Computed values

OFR2 predicts that Pt16BiSb (C2/m) (remark: doubtful: it includes the strain energy of another functional's geometry) has a ΔE_mix vs. I4/mmm Pt8Sb and I4/mmm Pt8Bi of 0.871 meV/atom.